Computed values

NiPd8Cu2 in C2/m / DFT-r2SCAN / net moment: 0.3 μB/atom
Pd12Pt5Au in C2/m / DFT-r2SCAN / net moment: 0.4 μB/atom
Rh5CuZn4 in P4/mmm / DFT-r2SCAN / net moment: 0.1 μB/atom
Mg2Ni3Ga4 in Fmmm / DFT-r2SCAN / net moment: 0.0 μB/atom
Y2Fe2Ge2C in No. 12 / DFT-r2SCAN / net moment: 0.0 μB/atom
Sr2AlZrS5 in No. 36 / DFT-r2SCAN / net moment: 0.0 μB/atom
Na2RaU2O7 in No. 139 / r2SCAN+U / net moment: 0.0 μB/atom
MnSiB in No. 11 / DFT-r2SCAN / net moment: 0.0 μB/atom